DFT results

r²SCAN+rVV10 with HSE06 band edges predicts that S_Se in Ge₄Se₉ [Pca2₁, #29] (Wyckoff 4a (0.18, 0.54, 0.81), at the chemical potential limit that most favors the defect) has a formation energy with Fermi level in mid gap of -0.02 eV.
r²SCAN gives a dilute solid solution of copper in InHf₂C MAX phase (remark: it replaces In) a heat of solution at saturation of 1.16 eV and a change of volume of -3.7 Å³ per solute atom.
r²SCAN+rVV10 predicts that the (101̄1) surface of Bi₂Mg₂Sr [P3̄m1, #164] (top layer Mg, then Bi) has an outer atoms move out from slab middle (Mg) of -0.43 Å.
HSE predicts that the Sn_Ga-V_Ga complex in β-Ga₂O₃ [C2/m, #12] (remark: Sn_Ga–v_Ga(+2) can rearrange into a lower defect; the host may rearrange around Sn_Ga–v_Ga(+2); Sn_Ga–v_Ga can rearrange into a lower defect; v_Ga(+2) can rearrange into a lower defect; the host may rearrange around v_Ga(+2); v_Ga can rearrange into a lower defect) has a binding energy (positive if they attract) (Fermi level at the host's own trapped hole's level) of 0.21 eV.
r²SCAN with HSE06 band edges predicts that F_O in NASICON-type NaHf₂As₃O₁₂ (36f position, fractional coordinates 0.02, 0.18, 0.92, synthesis conditions most favouring the defect) (remark: further charges may be stable) has a formation energy with Fermi level at valence band top (charge +1) of -1.75 eV and a formation energy with Fermi level at valence band top (charge -1) of 4.37 eV.
r²SCAN+rVV10 with HSE06 band edges gives Hᵢ in ordered Hg₀.₂₅Cd₀.₇₅Te [I4̄2m, #121] (in the growth environment that most promotes this defect) a formation energy with Fermi level at valence band top (charge +1) of 1.12 eV and a formation energy with Fermi level at valence band top (charge -1) of 3.20 eV.
HSE gives the (0 1 0) surface of Cr₇P₆O₂₄ [P1̄, #2] (top layer O (out of CrO₃), then CrO₂ (out of CrO₃) and P, from the bulk band edges) an ionization energy of 5.61 eV.
r²SCAN+U gives the (0 1 0) surface of BaMnPO₄F₂ [P2₁/c, #14] (top layer O, then Ba, from the bulk band edges) an ionization energy of 5.16 eV.
HSE gives the (011̄2) surface of CuSbS₃ [R3̄, #148] (top layer S, then Sb, from the bulk band edges) an electron affinity of 5.07 eV.
r²SCAN with HSE06 band edges predicts that Cl_O in andalusite (Al₂SiO₅) (4g (0.42, 0.64, 0), in the defect's most favourable growth limit) has a formation energy with Fermi level at valence band top (charge +1) of -1.86 eV, a formation energy with Fermi level at valence band top (charge 0) of 3.68 eV and a formation energy with Fermi level at valence band top (charge -1) of 7.51 eV.
r²SCAN gives the (100) surface of ZrHg3 [Pm-3m] (ending in ZrHg over 2 Hg and, on the other side, ending in 2 Hg over ZrHg) a mean surface energy of 0.96 J/m² and a mean tensile surface stress averaged over directions of 1.2 N/m.
r²SCAN gives the (1 3 0) surface of CuTi₃O [Cmcm, #63] (top layer Cu, then 3 Ti) a surface energy of 1.86 J/m².
r²SCAN predicts that the (0 1 0) surface of Sc₄BS₃ [Cmmm, #65] (top layer Sc₂BS, then Sc) has a work function of 3.61 eV.
HSE predicts that the (2 0 1) surface of Ta₂BaO₆ [Pmma, #51] (top layer half a plane of O, then TaO, from the bulk band edges) has an ionization energy of 7.45 eV.
r²SCAN predicts that the (0 1 0) surface of Fe₅B₆ [Cmmm, #65] (top layer half a plane of Fe, then B) has a work function of 4.77 eV.
r²SCAN gives the (110) surface of Ir4Si5 [P21/m] (ending in Si over Si and 3 Si) a surface energy of 1.64 J/m².